AlAs₃Ga₄N₂ (R3m), (0001) biaxial strain, ε = -0.5%
functional: LDA
N(E) within ~0.2 eV of EF: 0.117 states/eV per atom
strain energy: 0.516 meV atom⁻¹
average of the two in-plane principal stresses (tension taken as positive): -0.915 GPa

Al₂AsSb (R3m)
functional: PBEsol
electron effective mass: 0.10 m_e

Ga4Sn2TeS (I-4)
functional: TM
volume per atom: 26.9 Å³ per atom

wurtzite ZnS (P63mc), +4.5% shear strain between [1-100] and [0001]
functional: HSE06
softest optical mode frequency at q = 0 (negative if unstable): 72.53 1/cm

Hg₄Mg₂S₅Se (Cm)
functional: PBEsol
volume per atom: 24.9 Å³ per atom

S₃SeVZr (P3m1)
functional: r2SCAN+rVV10+SOC
N(E) within ~0.2 eV of EF: 0.262 states/eV per atom
maximum site-projected spin moment: 1.354 μ_B
maximum absolute local orbital moment: 0.025 μ_B

CuHf₂Ru (Fm3̄m)
functional: sX-LDA
N(E) within ~0.2 eV of EF: 0.539 states/eV per atom
average electron speed at the Fermi level: 4.203 10⁵ m/s

AgAl₄Cu₂Ir (Cmm2)
functional: PBEsol
bulk modulus: 150 GPa

NbVW (I4mm)
functional: PBEsol
N(E) within ~0.2 eV of EF: 1.040 states/eV per atom
average electron speed at the Fermi level: 4.543 10⁵ m/s
G_VRH: 40.58 GPa
polycrystalline Young's modulus (Hill): 114.8 GPa
elastic constant C11: 328.9 GPa
elastic constant C12: 181.7 GPa

AlFeNiTi (F4̄3m), +4.5% equibiaxial strain in (001), other strain components zero
functional: PBEsol+DMFT
calculated band-gap energy: 0.00 eV

Nb2Mo2CN2 (Imm2)
functional: PBEsol
N(E) within ~0.2 eV of EF: 0.429 states/eV per atom

AuBaLa₂ (P4mm)
functional: AM05
formation energy per atom: -0.29 eV/atom

hexagonal close-packed elemental ruthenium, under uniaxial strain of +1.5% in the [112̄0] direction
functional: EAM (force field)
softest optical mode frequency at q = 0 (negative if unstable): 178.8 1/cm

Mn2Ge (P63/mmc), -0.5% biaxial strain in the (0001) plane
functional: HSE06
remark: doubtful
volume per atom: 16.4 Å³ per atom

AuC₂N₃ (Cmcm)
functional: rev-vdW-DF2
volume per atom: 14.0 Å³ per atom

MgTaIr2 (P4/mmm)
functional: r2SCAN
volume per atom: 15.6 Å³ per atom